## beta-Ga2O3 in C2/m, O(i)-O(i), charge -1, spin 1/2, about Ci symmetry, nucleus: Ga with 6 O at 1.93 to 2.13 Å, 2.6 Å from the atom with the most spin, mean of 2 alike
r2SCAN on HSE06 geometries results
remark: this charge is never the stable one
⁶⁹Ga nuclear quadrupole coupling eQV_zz/h: 14.2 MHz
site spin magnetisation (Voronoi-cell integration): -0.002 electrons

## GaN, Mn(Ga) center, charge +2, spin 1, about C3v symmetry, nucleus: Ga with 4 N at 1.92 to 2.05 Å, 3.21 Å from the atom with the most spin, mean of 9 alike
r2SCAN on HSE06 geometries results
⁶⁹Ga nuclear quadrupole coupling eQV_zz/h: 29.4 MHz
site spin magnetisation (Voronoi-cell integration): 0.009 electrons

## InGaZnO4 in P2/m, vacancy of Ga, Ga and Zn ordered in rows, charge -2, spin 1/2, about Cs symmetry, nucleus: Ga with 5 O at 1.82 to 2.18 Å, 3.92 Å from the atom with the most spin, mean of 2 alike
DD-PBE0 on HSE06 geometries results
remark: this charge is never the stable one; a lower, rearranged state exists; the state is in doubt
⁶⁹Ga nuclear quadrupole coupling eQV_zz/h: -15.9 MHz
site spin magnetisation (Voronoi-cell integration): 0.001 electrons